formula, space group, theory, formation energy [eV/atom], experimental value
trigonal LiBF4, P3121, r2SCAN, -3.17, formation enthalpy -1838.4 kJ/mol (298 K)
tetragonal Li2InGaTe4, I-42m, HSEsol, -0.72, -